Formula; Symmetry; Case; Theory; Remark; Result
aluminum; #225; cleavage through a sheet of Hf on Al sites in the (111) plane, Hf areal density 3.63 nm⁻², i.e. 1 per 4 in-plane primitive cells, uncharged cell, interlayer spacing 2.30 Å at the cut; DFT (r2SCAN); not checked against measurements; "change in unrelaxed cleavage energy per Hf atom with respect to the pristine crystal 0.40 eV; maximum traction under rigid separation 14.6 GPa; change in peak cohesive stress (σ_max − σ_max,pure)/σ_max,pure 7.6 %"
(111)-cut slab of cubic HfO2 (P-43m) with 5 cationic layers and vacuum on both sides; -; at +3% biaxial strain, bare, held to its symmetry; r2SCAN+rVV10; "the same calculation in HSE06 missed its lab check; keeps its phase only while its symmetry is held; the k-mesh can miss a band edge"; "bulk-referenced IP on the positive side of the polarization 7.44 eV; ionisation energy I from bulk Ev at the surface with negative bound charge 7.40 eV"
monoclinic (P21/c) ZrO2 with Sb on 18.8% of the cation sites and compensating vacancies on 4.69% of the O sites; -; stress-free, one quasi-random Zr26Sb6O61 cell; r2SCAN+rVV10; -; "mean static dielectric constant at fixed strain 23.0; smallest principal component of the clamped static dielectric tensor 19.6; intermediate principal component of the static permittivity tensor (clamped) 23.5; maximum principal value of the clamped static dielectric tensor (constant strain) 26.0"
gas-phase dissociative electron attachment e⁻ + MoF5(NHMe) → MoF5⁻ + NHMe; -; -; B2GP-PLYP-D3(BJ)//ωB97X-D3(BJ); not checked against measurements; Eth (thermochemical, 0 K) -0.83 eV
bare C54-phase TiSi2(001); -; "Cl atom (bonded to Hf, and to Ti of the surface; one of 3 alike) of intact adsorbed HfCl4, θ = 0.64 nm⁻²"; RPBE ΔSCF on r2SCAN+rVV10 geometries; "not checked against measurements; the thin slab distorts; the surface is metastable, as it has a lower form; partly dissociated, with a bond stretched by over 18%"; Cl 2p3/2 BE shift (after adding the work function of the surface without adsorbates, reference: Cl attached to Hf in HfCl4 vapor) -3.28 eV
interstitial hydrogen in amorphous indium gallium oxide (In:Ga = 1:2); -; -1 charge state, OH with O bonded to In×2 (2.11/2.24 Å), d(H···O) = 2.05 Å to the next O; DFT (r2SCAN); "a learned potential made the glass; this method's wavenumbers just missed their lab check"; "harmonic O-H stretching frequency 3534 cm-1; O–H bond distance 0.976 angstrom; q_Bader(H) 0.61 e"
Ti in place of one Si atom 5.0 Å below the Ni/Si-terminated NiSi(010) surface; -; axes b < a < c; r2SCAN+rVV10 on rescaled rev-vdW-DF2 geometries; the same calculation in rev-vdW-DF2 missed its lab check on pure metals; energy to replace one silicon atom with titanium using the elemental solids as reservoirs 0.74 eV
rearranged form of amorphous Al2O3 with OH, after adsorbing 5.4 HF per nm²; -; removal of one surface atom as AlF3(g), 1.11 nm² cell; r2SCAN+rVV10; "not checked against measurements; a rebuilt layer, which a real surface needn't reach; an upper bound; one patch of a glass that a learned potential made"; lowest removal energy found among the sites, with any ligands supplied by the surface 3.75 eV
gas-phase dissociation Hf(NH2)(NMe2) → Hf(NMe2) + NH2; -; -; r2SCAN-D4//ωB97X-D3(BJ); not checked against measurements; D_0 4.17 eV
interstitial H in amorphous In-Zn oxide (In:Zn = 1:5); -; mean over sites; HISS; "a learned potential made the glass; not checked against measurements; some of its traps are shallow in r2SCAN, and may ionise in a larger cell"; "(+1/-1) CTL below the CBM -0.54 eV; energy separation EC − ET for the +1/-1 transition, each charge state having made any downhill hop -0.54 eV"
clean Pt(111); -; one impact of a neutral 6.8 eV Xe atom, polar angle of incidence 30°, impact parameters of 2.00 Å and 1.15 Å with respect to two first-layer Pt atoms, surface temperature 0 K, evaluated when the force on the projectile peaks; DFT (r2SCAN); "not checked against measurements; one trajectory, not a mean"; system potential energy measured from that of the unperturbed target and the free projectile 3.64 eV
*BCl3 → *BCl2 + *Cl over Co(0001); -; -; rev-vdW-DF2; this method missed its lab check; "activation energy (Ea) relative to the adsorbed reactant state 0.05 eV; transition-state level on the energy profile, with the gas-phase reactant as zero -1.24 eV"
gas-phase reaction Si(CH3)3(OC(CF3)(CHC(CF3)(O))) → Si(CH3)2(OC(CF3)(CHC(CF3)(O))) + CH3; -; -; PBE0-D3(BJ); -; "molar enthalpy of reaction at 298 K 137.1 kJ mol⁻¹; ΔrS(298 K, 1 bar) 138 J/(mol K)"
m-zirconia; -; As substituting for Zr, 1E20 defects/cc, defect charge -1, free-carrier scattering off; r2SCAN + T-matrix and Boltzmann transport; "this method missed its lab check on dopants that give free carriers; the defect's scattering is probably a little low; the host's anharmonic force constants fit less well than usual"; "mean defect-induced phonon scattering rate at 1.5 THz 0.95 ns⁻¹; mean defect-induced phonon scattering rate at 2 THz 3.3 ns⁻¹; mean defect-induced phonon scattering rate at 3 THz 26 ns⁻¹; mean defect-induced phonon scattering rate at 4 THz 62 ns⁻¹; mean defect-induced phonon scattering rate at 6 THz 82 ns⁻¹; mean defect-induced phonon scattering rate at 8 THz 110 ns⁻¹"
4H-SiC; P63mc; As on Si's site next to interstitial C, 4H polytype, charge 0, spin 1/2, on the hexagonal site of Si, about Cs symmetry, nucleus: C with 1 C at 1.40 Å and 3 Si at 1.83 to 1.88 Å, 1.4 Å from the atom with the most spin; hybrid DFT (HSE06); -; "isotropic ¹³C hyperfine coupling constant -4.28 MHz; anisotropic ¹³C HFC A_aniso (A∥ = A_iso + 2A_aniso) 13.0 MHz; atomic spin population (Voronoi partitioning) 0.132 electrons; local s-channel spin population (PAW-sphere projection) 0.001 electrons; p-orbital spin population in the atom's PAW sphere 0.058 electrons"
amorphous organosilicate dielectric (SiCOH) containing one -CH3 group per silicon atom (simulated as Si22C22O33H66); -; reaction Si-CH3 + NH3 → Si-NH2 + CH4 of one molecule with one Si-CH3 bond, at one 1.84 Å Si–C linkage selected for a low-energy saddle point, target Si bonded to 3 O and 1 C, leaving C to 3 H and 1 Si, with Si–C–X angles of 111°, 111° and 112°; PBE0-D3(BJ) on r2SCAN+rVV10 geometries; "not checked against measurements; the glass is a bond-switching model"; pre-reactive complex energy relative to the separated reactants (free molecule and empty glass) -0.27 eV
Mo(CO)6 on hydroxylated bixbyite Y2O3(111) with 3.1 bridging OH per nm²; -; molecular adsorption, coverage 0.52 nm⁻²; rev-vdW-DF2//r2SCAN+rVV10; "not checked against measurements; a bond of the surface opens"; adsorption energy E_ads (negative = exothermic) -1.20 eV
GaAs:C (F-43m, N_C = 8.1×10²⁰ cm⁻³, 3.7% of As sites); -; periodic charge-neutral doping, pristine r2SCAN lattice constants; DFT (r2SCAN); -; "mean stress-free linear lattice strain -0.720 %; relative change in lattice parameter per unit dopant concentration -8.85 Å^3"
amorphous In-Zn-O with In:Zn = 5:1; -; "O vacancy (charge +1; the missing O was bonded to 3 In and 1 Zn; nearest metals In at 1.7 Å, Zn at 2.4 Å, In at 2.7 Å, In at 2.9 Å and In at 2.9 Å)"; HSE06 on r2SCAN geometries; "not checked against measurements; a learned potential made the glass; it may ionize in a larger cell; this form is never the stable one in HSE06"; "root-mean-square width of the entire electron spin resonance spectrum arising from indium, gallium and hydrogen hyperfine interactions 444.6 mT; square root of the second central moment of the full EPR spectrum due to In, Ga and H hyperfine interactions without the nucleus contributing most 52.7 mT; spin PR (fraction of the ~170-atom supercell) 0.048"
ruthenium–tungsten neutral-atom pair in isolation; -; ΔE = E_pair − ΣE_atom, lowest electronic state identified; scalar-relativistic LDA; not checked against measurements; "interaction potential at an internuclear distance of 0.8 Å 630.3 eV; interaction potential at an internuclear distance of 0.9 Å 366.9 eV; interaction potential at an internuclear distance of 1 Å 215.3 eV"
otherwise H-passivated Si(110) surface; -; reaction BCl3(g) → BCl2* + Cl* (dissociative adsorption) at two bonded surface atoms (bare Si and bare Si), surface cell area 1.25 nm²; transition-state theory on HSE06-D3(BJ)//r2SCAN+rVV10; "r2SCAN+rVV10 missed its lab check on barriers; a barrierless path may exist"; "lg(r/s⁻¹) per free surface site, gas → TS, 1 Torr, 400 °C 4.6; lg(r/s⁻¹) per free surface site, gas → TS, 1 Torr, 600 °C 4.1; lg(r/s⁻¹) per free surface site, gas → TS, 1 Torr, 800 °C 3.8; lg(r/s⁻¹) per free surface site, gas → TS, 1 Torr, 1000 °C 3.6; common logarithm of the rate constant in s⁻¹ for the adsorbed reactant to cross the barrier at 400 °C 11.8; common logarithm of the rate constant in s⁻¹ for the adsorbed reactant to cross the barrier at 600 °C 11.9"
argon–thallium neutral-atom pair in isolation; -; ΔE = E_pair − ΣE_atom, lowest electronic state identified; scalar-relativistic MP2; not checked against measurements; "interaction potential at an internuclear distance of 0.45 Å 2818.5 eV; interaction potential at an internuclear distance of 0.5 Å 2056.2 eV; interaction potential at an internuclear distance of 0.6 Å 1172.8 eV; interaction potential at an internuclear distance of 0.7 Å 696.5 eV; interaction potential at an internuclear distance of 0.8 Å 422.1 eV; interaction potential at an internuclear distance of 0.9 Å 265.1 eV"
bare W(110) versus 4H-SiC(0001), with one H on each top Si atom; -; "initial uptake of tetrakis(dimethylamido)hafnium after the inhibitor (dimethylamino)trimethylsilane (100 Pa; a layer with a one-molecule gap in each cell wherever it stays), 10 Pa precursor partial pressure"; transition-state theory on rev-vdW-DF2//r2SCAN+rVV10 (no better than guessing on published processes); "this method missed its lab check on sticking probabilities; first steps on ideal surfaces, not a film's selectivity; this approach missed its lab check on selectivity; uptake on H-terminated SiC is rough; uptake on W(110) may be too high"; "log10 of the uptake rate on W(110) over that on H-terminated SiC (150 °C) 15.1; log10 of the uptake rate on W(110) over that on H-terminated SiC (250 °C) 14.0; log10 of the uptake rate on W(110) over that on H-terminated SiC (350 °C) 13.2"
bromine–lanthanum neutral-atom pair in isolation; -; b = 0 trajectory on the lowest electronic state found, as a function of relative translational energy; scalar-relativistic MP2; not checked against measurements; "minimum internuclear distance at a collision energy of 1000 eV 0.691 angstrom; minimum internuclear distance at a collision energy of 3000 eV 0.4863 angstrom"